Simulation summary

intermetallic NaIn3 [#221] was studied in PBEsol, where its mean density of states in a window of roughly ±0.4 eV centred on E_F equals 0.432 states/eV per atom, its shear modulus (VRH average) equals 15.30 GPa, its Young's modulus E in the Hill approximation equals 40.05 GPa, its single-crystal elastic constant C11 equals 48.91 GPa, its single-crystal elastic constant C12 equals 27.97 GPa and its single-crystal elastic constant C44 equals 19.72 GPa.